First-principles data

Formula & Symmetry & Case & Method & Remark & Result & lab value \\
\hline
InNb₄Te₄Se₄ & F4̄3m & (001) surface plane, 16.5 Å thick layer & DFT-PBEsol & - & calculated E_g 0.00 eV & - \\
Heusler SnCo₂Mn & - & - & optB88-vdW & - & DOS near E_F (about ±0.4 eV) 0.417 states/eV per atom; spin polarization around the Fermi energy 51.58 %; maximum atom-resolved spin moment 3.101 μ_B & ordered moment 3.6 μB (L2_1, for Mn) \\
AlIn₅P₆ & R3 & - & PET-OMAD-S (machine-learned potential) & - & second-order elastic constant C44 26.79 GPa; maximum zone-centre vibrational frequency of the computational cell 393.7 cm⁻¹; ν_VRH 0.300; hardness (Vickers, empirical estimate) 4.682 GPa; longitudinal wave velocity of the polycrystalline aggregate 4.938 km/s; transverse acoustic velocity v_T in polycrystalline form 2.641 km/s & - \\
AgRbI₂ & I4̄m2 & neutral missing Ag atom (v_{Ag}), pure-element reservoirs, 36-atom supercell & PET-OMat-S+D3(BJ) (machine-learned potential) & - & defect formation enthalpy ΔH_f 0.30 eV & - \\
VHf2NbC4 & C2/m & (010) surface, 4.7 Å film & DFT-HSE06 & - & work function Φ 3.84 eV & - \\
ZrMnRh2 & P4/mmm & - & r2SCAN+rVV10 & not the ground state & DOS near E_F (about ±0.4 eV) 0.288 states/eV per atom; spin polarization around the Fermi energy -36.97 %; maximum atom-resolved spin moment 4.171 μ_B & - \\
Ca2PdCuAl4 & Amm2 & - & rev-vdW-DF2 & - & DOS near E_F (about ±0.4 eV) 0.397 states/eV per atom & - \\
fergusonite yttrium orthoniobate & C2/c & Sn-for-Nb substitution (Sn_{Nb}), 1 of 4 replaced & DFT-r2SCAN & - & net spin magnetisation per cell 1 μ_B; maximum atom-resolved spin moment 0.252 μ_B & - \\